{"compound": "gas-phase reaction HfI4 + Si(NH2)(OSiH3)3 → Hf(NH2)I3 + SiI(OSiH3)3", "system": "second reactant: a molecular model of an amino group on oxide; surface modeled: silicon oxynitride", "method": "PBE0-D3(BJ)//ωB97X-D3(BJ)", "remark": "not checked against measurements; the saddle lies below the separated products; another of the model's groups binds in the highest saddle, which may lie too low", "Δ‡H at 298 K (singlet PES, referenced to separated reactants) [kJ/mol]": 13.7}
{"compound": "gas-phase reaction MoO(OiPr)4 → Mo(O)H(OiPr)3 + Me2CO", "method": "ωB97M(2)//ωB97M-V", "remark": "not checked against measurements", "ΔH‡ (298 K), one step [kJ/mol]": 159.3}
{"compound": "the gas-phase reaction SiH3Cl + NH3 → SiH3(NH2) + HCl", "method": "ωB97M-V//PBE0-D3(BJ)", "remark": "not checked against measurements; the barrier from the reactants' complex may be much higher", "enthalpy of activation at 298 K (one step, relative to separated reactants) [kJ/mol]": 55.1, "Gibbs free energy of activation at 298 K and 1 bar (one step, relative to separated reactants) [kJ/mol]": 98, "Gibbs free energy of activation at 500 K and 1 bar (one step, relative to separated reactants) [kJ/mol]": 127, "Gibbs free energy of activation at 700 K and 1 bar (one step, relative to separated reactants) [kJ/mol]": 156}
{"compound": "reaction of MoOCl₃ with SiHCl₃ to form MoO(SiCl₃)Cl₂ and HCl in the gas phase", "method": "PW6B95-D3(BJ)//ωB97X-D3(BJ)", "remark": "not checked against measurements", "H(TS) − H(separated reactants) at 298 K on the doublet (S = 1/2) surface [kJ/mol]": 115.0}
{"compound": "gas-phase reaction Mo(CO)5 + C6H5OH → MoH(OC6H5)(CO)5", "system": "second reactant: a molecular model of a phenolic hydroxyl; surface modeled: an oxidised carbon mask, or a resist", "method": "PW6B95-D3(BJ)//ωB97X-D3(BJ)", "remark": "not checked against measurements", "Δ‡H at 298 K (singlet PES, referenced to separated reactants) [kJ/mol]": 92.9}
{"compound": "the gas-phase reaction Ga(iPr-amd) + H2O → Ga(OH) + HiPr-amd", "system": "iPr-amd: N,N'-diisopropylacetamidinato", "method": "CCSD(T)//PBE0-D3(BJ)", "remark": "not checked against measurements; the saddle lies below the separated products; the reactants first form a complex; the barrier from the reactants' complex may be much higher", "enthalpy of activation at 298 K (one step, relative to separated reactants) [kJ/mol]": -14.4}
{"compound": "the gas-phase reaction Al(CH3)3 + SiH(NH2)3 → AlH(CH3)2 + Si(CH3)(NH2)3", "system": "second reactant: a molecular model of a hydride on nitride; surface modeled: silicon nitride", "method": "CCSD(T)//ωB97X-D3(BJ)", "remark": "not checked against measurements; another of the model's groups binds in the highest saddle, which may lie too low", "Δ‡H at 298 K (singlet PES, referenced to separated reactants) [kJ/mol]": 40.3}
{"compound": "gas-phase reaction TiCp(OMe)3 + HF → TiF(OMe)3 + CpH", "method": "CCSD(T)//PBE0-D3(BJ)", "remark": "not checked against measurements; the barrier from the reactants' complex may be much higher", "enthalpy of activation at 298 K (one step, relative to separated reactants) [kJ/mol]": 59.8}
{"compound": "the gas-phase silylation WF6 + SiHCl3 → W(SiCl3)F5 + HF", "method": "ωB97M-V//ωB97X-D3(BJ)", "remark": "not checked against measurements", "Δ‡H at 298 K (singlet PES, referenced to separated reactants) [kJ/mol]": 234.8}
{"compound": "the gas-phase reaction Ni(Me-amd)2 + H2O → Ni(OH)(Me-amd) + HMe-amd", "system": "Me-amd: N,N'-dimethylacetamidinato", "method": "ωB97M(2)//PBE0-D3(BJ)", "remark": "not checked against measurements; the saddle lies below the separated products; the products need a change of spin; the barrier from the reactants' complex may be much higher", "enthalpy of activation at 298 K (one step, relative to separated reactants) [kJ/mol]": 58.6}
{"compound": "gas-phase ligand-exchange reaction SiH₂Cl₂ + Al(CH₃)₃ → SiH₂ClCH₃ + Al(CH₃)₂Cl", "method": "r2SCAN-D4//ωB97X-D3(BJ)", "remark": "not checked against measurements", "Δ‡H at 298 K (singlet PES, referenced to separated reactants) [kJ/mol]": 49.8}
{"compound": "gas-phase addition reaction of MoO₂F₂ with H₂ giving MoH(O)(OH)F₂", "method": "ωB97M-V//ωB97X-D3(BJ)", "remark": "not checked against measurements", "Δ‡H at 298 K (singlet PES, referenced to separated reactants) [kJ/mol]": 158.5}